Computed values

Sb adatom at a close-packed Nb(110) step
functional: RPBE
remark: the slab's magnetism may be an artefact
energy change on moving from the terrace to the foot of the step: -0.762 eV

[Fe(C3H4N2)3(H2O)3]³⁺ dissolved in water, octahedral, sextet, ligand bound by 3 ring N, protonated at ring N ×3; ligand, in any protonation state: imidazole
functional: ωB97M-V/SMD//B3LYP-D4 with 12 explicit outer waters
Σq_IAO(outer H2O): 0.63 e

α-cristobalite SiO2(101) surface with 4.9 single silanols/nm², etch step (*O)2SiF2 + HCl(g) + NH3(g) → (*O)SiClF2 + *OH + NH3(g) (HCl breaking the Si-O back bond, with NH3 as the proton's relay; once the site has reacted with 1 HF), periodic slab with a lateral area of 1.63 nm²
functional: r2SCAN+rVV10
remark: this method missed its lab check on barriers; a higher saddle may lie on the way; a proton is already shared or passed in the adsorbed state; the saddle covers only a later part of the step
activation energy from the adsorbed state: 1.44 eV

bare Mo(110), band of the Mo-C stretch of C bonded to three Mo and O (one mode per cell) at the reacting site after the step W(CO)6 → W(CO)5* + CO*, 1.1 nm² cell
functional: rev-vdW-DF2
remark: not checked against measurements; the product may have lower forms
IR intensity per cell from the dynamic dipole normal to the surface: 0.2 km/mol

gaseous NiI(NH2), name: amidoiodonickel
functional: G0W0@ωB97X-D3(BJ)//ωB97X-D3(BJ)
remark: not checked against measurements
binding energy of occupied level 1, counted from the highest, with levels of like energy grouped: 9.3 eV
binding energy of occupied level 2, counted from the highest, with levels of like energy grouped: 9.3 eV
binding energy of occupied level 3, counted from the highest, with levels of like energy grouped: 9.4 eV
binding energy of occupied level 4, counted from the highest, with levels of like energy grouped: 9.4 eV
binding energy of occupied level 5, counted from the highest, with levels of like energy grouped: 10.3 eV
binding energy of occupied level 6, counted from the highest, with levels of like energy grouped: 10.5 eV

O-site vacancy in 9:1 In:Sn amorphous oxide (cation atomic ratio), E_F − E_CBM = 0, Δμ = 0 with respect to ½O2
functional: HISS
remark: a learned potential made the glass; not checked against measurements
std. dev. of formation energy over sites, q = +2: 0.68 eV

rocksalt-structured GaN with 12.5% of its cation sites taken by Li and 25% by Hf, fully relaxed Ga30Hf12Li6N48 supercell, one special quasi-random structure
functional: HSE06 on r2SCAN+rVV10 geometries
remark: not checked against measurements
valence-band maximum relative to that of the wurtzite phase, aligned at the anions: -0.19 eV
E_CBM − E_CBM(wurtzite), aligned at the anions: -0.24 eV

amorphous oxide with a metal composition of In:Ga:Zn = 3:2:1, O atom (bonded to 1 In and 2 Zn; 3.78 Å from the defect) at interstitial H (charge +1; as a hydroxyl; nearest metals Ga at 2.4 Å, Zn at 2.4 Å, Zn at 2.6 Å, In at 2.6 Å and In at 2.7 Å)
functional: r2SCAN meta-GGA
remark: such values missed their lab check; a learned potential made the glass
¹⁷O quadrupole coupling constant (C_Q): 6.46 MHz
electric field gradient asymmetry parameter: 0.47

CoH(PF3)4* → Co(PF3)4* + H* on Si-precovered Co/Si-terminated CoSi(100) (12.8 Si/nm²), simulation cell of 1.56 nm² in the surface plane
functional: r2SCAN+rVV10//rev-vdW-DF2
remark: this method puts whole depositions too far uphill; the slab's lower magnetic state isn't used
ΔE_rxn (species adsorbed separately): -1.09 eV

SiO2 on the polar faces of GaN, N atom (bonded to 1 Si at 1.68 Å and 3 Ga at 2.05 to 2.07 Å; bonded to the added Si; 1.4 Å into the GaN from the interface at the Ga face (0001) of GaN) at a Ga dangling bond (backed by three N) with Si in place of the Ga (charge +2; 1.3 Å into the GaN from the interface at the Ga face (0001) of GaN) in a stack
functional: PBEsol ΔSCF on HSE06 geometries
remark: atoms' shifts narrowly missed their lab check; one small model of the interface
ΔE_B(N 1s) with respect to the mean E_B inside the GaN without the defect: 1.33 eV
N 1s ΔBE (initial-state part, ref. mean BE inside GaN without the defect): 1.19 eV
final-state contribution to the N 1s binding-energy shift relative to the mean line inside defect-free GaN: 0.14 eV

non-crystalline Ga2O3, Ga atom (bonded to 4 O; 2.94 Å from the defect) at interstitial H (charge -1; as H on metal; nearest metals Ga at 1.6 Å, Ga at 2.0 Å, Ga at 2.7 Å, Ga at 2.9 Å and Ga at 2.9 Å)
functional: LAK on r2SCAN geometries
remark: such values missed their lab check; a learned potential made the glass; usually not the lowest form at this charge
⁷¹Ga QCC (C_Q): -11.3 MHz

In-Zn-O in the amorphous phase (In:Zn at. ratio 1:2), O atom (bonded to 5 Zn at 1.93 to 2.16 Å), sample 4, generated by quenching, no defect introduced
functional: r2SCAN meta-GGA
remark: such values missed their lab check; a learned potential made the glass
¹⁷O quadrupole coupling constant (C_Q): 2.95 MHz
electric field gradient asymmetry parameter: 0.46

the gas-phase protolysis RhClF5 + HCl → RhCl2F4 + HF
functional: PW6B95-D3(BJ)//ωB97X-D3(BJ)
remark: the same calculation in ωB97M-V missed its lab check on transition metals' reaction enthalpies; a species has a lower, rearranged form
Δ_rH(298 K): -98.6 kJ/mol

RuSi [Pm-3m], free-standing 0.96 nm diameter [110] nanowire, 24 atoms per repeat, as Ru12Si12, 300 K, current along the wire
functional: r2SCAN meta-GGA
remark: not checked against measurements
ballistic conductance G_b: 6.99 G₀
ballistic conductance per unit area: 0.750 ×10¹⁵ S/m²
ballistic G/A as a fraction of the bulk value: 1.74
conductivity relative to bulk at the same constant relaxation time: 0.972

Ga-Zn-O in the amorphous phase (Ga:Zn at. ratio 2:1), O atom (bonded to 3 Ga; 3.80 Å from the defect) at interstitial H (charge -1; as a hydroxyl; nearest metals Ga at 2.4 Å, Ga at 2.6 Å, Ga at 2.9 Å, Zn at 3.0 Å and Ga at 3.1 Å)
functional: r2SCAN meta-GGA
remark: such values missed their lab check; a learned potential made the glass; metals trap two of the electrons
¹⁷O quadrupole coupling constant (C_Q): 5.86 MHz
electric field gradient asymmetry parameter: 0.28

amorphous oxide with a metal composition of In:Ga:Zn = 1:4:1, Zn atom (bonded to 5 O; 3.92 Å from the defect) at an O vacancy holding one H (charge -1; as H on metal; the missing O was bonded to 3 Ga; nearest metals Ga at 1.6 Å, Ga at 1.7 Å, Ga at 2.1 Å, Ga at 3.4 Å and Ga at 3.5 Å)
functional: HSE06 on r2SCAN geometries
remark: such values missed their lab check; a learned potential made the glass; metals trap two of the electrons, and in HSE06 such forms are almost never as stable as charge +1
⁶⁷Zn NMR quadrupolar coupling parameter C_Q: 14.7 MHz

amorphous In-Zn oxide (In:Zn = 1:3), O atom (bonded to 1 In and 3 Zn; 2.81 Å from the defect) at an O vacancy with one H 3.9 Å away (charge -1; as H on metal; the missing O was bonded to 1 In and 3 Zn; the metals nearest to the vacant site are Zn at 1.5 Å, Zn at 1.7 Å, Zn at 1.8 Å, Zn at 2.6 Å and Zn at 2.9 Å)
functional: r2SCAN meta-GGA
remark: such values missed their lab check; a learned potential made the glass; metals trap two of the electrons, and in HSE06 such forms are almost never as stable as charge +1
¹⁷O quadrupole coupling constant (C_Q): -1.41 MHz
electric field gradient asymmetry parameter: 0.67

(111) face of bare nickel, ordered monolayer of the phosphonic acid C7H9O3P (R-PO(OH)2 → RPO3H* + ½ H2, R = benzyl), grafting density 3.21 molecules/nm², 1 per simulation cell
functional: BEEF-vdW on rev-vdW-DF2 geometries
remark: not checked against measurements
per-molecule reaction energy ΔE_r (from the uncoated surface and gaseous reactant, ΔE_r < 0 favorable): -1.30 eV
bare-substrate work function: 5.27 eV

the aqueous oxidation of the Si-Ge bond of Si(OH)2-Ge on an edge of a ten-atom cage cut from silicon and capped with H, as on a (100) face, with Si elsewhere (a cluster model of SiGe) by H2O2, 3 further explicit waters, etchant at 1 mol/L, multistep oxidation
functional: ωB97M-V/SMD//B3LYP-D4
remark: this method missed its lab check; ωB97M-V's barriers for Ge and SiGe are far above those from measured etch rates
Gibbs free energy of activation ΔG‡ at 25 °C for the greatest climb from the reactants or any previously reached minimum: 80.8 kJ/mol
log₁₀(k_TST/s⁻¹) per bond (25 °C, [etchant] = 1 M): -1.4
dilute-limit log k at 25 °C (k = second-order Eyring rate constant per bond in M⁻¹ s⁻¹): -1.4

a-Si3N4 surface model with NH2 and NH terminations (areal densities of 4.3 and 4.3 nm⁻², respectively), band of the Si-N stretch of NH2 bonded to Si (mixed with the motion of the slab's own bonds; the higher in wavenumber of 2 such; one mode per cell) at the reacting site after the step N-H* + HfCl4 → N-HfCl3* + HCl, lateral cell size 1.2 nm²
functional: DFT (PBEsol)
remark: one small patch, and a learned potential made the glass; the product may have lower forms
average length of the stretching bonds: 1.704 Å

gas-phase abstraction MoO2(acac)2 + OH → MoO2(CH3C(O)CHC(CH2)O)(acac) + H2O, acac: acetylacetonate
functional: transition-state theory with Eckart tunneling on ωB97M-V//ωB97X-D3(BJ)
remark: not checked against measurements; overstated, as the saddle lies below the reactants
log₁₀ of the rate coefficient in cm³ molecule⁻¹ s⁻¹ at 100 °C in the high-pressure limit: -12.8
log₁₀ of the rate coefficient in cm³ molecule⁻¹ s⁻¹ at 200 °C in the high-pressure limit: -12.9
log₁₀ of the rate coefficient in cm³ molecule⁻¹ s⁻¹ at 300 °C in the high-pressure limit: -13.0
log₁₀ of the rate coefficient in cm³ molecule⁻¹ s⁻¹ at 400 °C in the high-pressure limit: -13.0

clean (111) surface of platinum, surface Pt atom (bonded to 9 Pt, and to C of the adsorbate; 0.2 Å above the adsorbate-free surface's top heavy atom) beside the adsorbed product of the step AlMe2(OiPr) → AlMe(OiPr)* + Me*, adsorbate coverage of 0.94 per nm²
functional: RPBE ΔSCF on r2SCAN+rVV10 geometries
remark: its lab check passed, but had no case like this; the program warned about the relaxation's electronic state; the product may have lower forms
Pt 4f7/2 BE (vs. E_F, one-point calibration to experiment): 71.42 eV
platinum 4f7/2 core-electron binding energy shift (ΔCEBE) from the same level in the substrate: 0.35 eV

dissociation of adsorbed CCCCC into adsorbed CCC and C2 on Al/Cu-terminated η2-CuAl(001) (axis setting b < c < a)
functional: harmonic transition-state theory on r2SCAN+rVV10//rev-vdW-DF2
remark: the same calculation in rev-vdW-DF2 missed its lab check on barriers; the barrier may be far too high, as the path may not begin at the reactant's lowest pose
log10 k_fwd (s⁻¹) at 200 °C: -2.6
log10 k_fwd (s⁻¹) at 300 °C: 0.1
log10 k_fwd (s⁻¹) at 400 °C: 2.0
lg(k_rev/s⁻¹) at 300 °C, site-normalised, unit coverages: 7.6

ZrSiO4 [I4_1/amd, #141], N–F defect pair (N_O–F_O), charge -1, spin 1/2, about Cs symmetry, nucleus: O with 1 Si at 1.62 Å and 2 Zr at 2.14 to 2.27 Å, 2.27 Å from the atom with the most spin
functional: HSE06 hybrid DFT
remark: this charge is never the stable one
smallest-magnitude principal value of the ¹⁷O hyperfine tensor: 0.00 MHz
¹⁷O principal hyperfine coupling constant (middle by magnitude): 2.15 MHz
largest-magnitude principal value of the ¹⁷O hyperfine tensor: 2.31 MHz
core spin-polarisation contribution to A_iso(¹⁷O): 0.01 MHz

amorphous HfO2 on amorphous SiO2, O vacancy with added 2 F (charge 0; 0.5 Å into the amorphous HfO2 from the interface; nearest its centre are Hf at 1.3 Å, O at 1.4 Å and F at 1.8 Å) in a stack
functional: PBEsol on HSE06 geometries
remark: atoms' shifts narrowly missed their lab check; one small model of the interface; includes a wider rearrangement of the stack
defect-induced initial-state ΔE_B(O 1s) for one atom at a distance of 5.8 Å from the defect center: 0.23 eV

monoclinic HfO2 [P2_1/c, #14], Lu–C defect pair (Lu_Hf–C_O), charge +2, spin 1/2, on the O site with 3 Hf at a mean 2.08 Å, about C1 symmetry, nucleus: Hf with 7 O at 2.08 to 2.20 Å, 2.91 Å from the atom with the most spin
functional: r2SCAN on HSE06 geometries
∫(ρ↑ − ρ↓) dV over the atom's Voronoi cell: 0.011 electrons

amorphous oxide with a metal composition of In:Ga:Zn = 1:2:1, Ga atom (bonded to 5 O at 1.84 to 1.94 Å), sample 6, generated by quenching, no defect introduced
functional: r2SCAN meta-GGA
remark: such values missed their lab check; a learned potential made the glass
⁷¹Ga QCC (C_Q): 8.0 MHz
electric field gradient asymmetry parameter: 0.65

diffusion of the interstitial F along the Σ5 (310)[001] symmetric tilt grain boundary in L12 Al3Sc
functional: DFT (PBEsol)
remark: not checked against measurements; may depend on the cell's width
barrier height for diffusive migration along [001]: 0.69 eV
minimum migration barrier over directions, relative to the bulk value: 0.18 eV
migration barrier in the easiest direction minus the bulk's, plus the segregation energy: -1.09 eV

TaF5 on Si(100)-(2×1) with each dimer atom capped by a single Cl, molecular adsorption, coverage 0.85 nm⁻²
functional: r2SCAN+rVV10
remark: not checked against measurements; counts from the monomer, though the vapour can be largely dimers; at best metastable, as a reacted form is lower in r2SCAN+rVV10
electronic adsorption energy ΔE_ads, exothermic negative: -0.34 eV

the aqueous conversion of [CoBr2(H2O)4] (octahedral, quartet) to [CoBr2(H2O)3] (trigonal bipyramidal, quartet), balanced by liquid water
functional: PBE0-D3(BJ)/SMD//B3LYP-D4 with no outer waters
remark: not checked against measurements
standard free energy change ΔG° at 25 °C: -6.0 kJ/mol

single interstitial Nb atom in a-Si3N4, charge +2 e, most stable site in each amorphous cell, cell-averaged
functional: r2SCAN meta-GGA
remark: a learned potential made the glass; the guest binds to a flaw of the glass in some cells
QTAIM charge of Nb: 1.88 e
total spin moment of the cell: 1 μB

polar Pca2₁ phase of Hf0.5Zr0.5O2 with 6.25 cat.% Ce, epitaxially strained to the (001) plane of the polar phase at +3% biaxial strain, in its own lowest-energy orientation, single Hf15Zr15Ce2O64 SQS
functional: HSE06 on r2SCAN+rVV10 geometries
remark: not checked against measurements
calculated electronic band gap (counting any defect levels): 3.88 eV